DFT results

Pt4Ag2SeS5 (Cm, monoclinic) by PBEsol => formation energy -0.35 eV/atom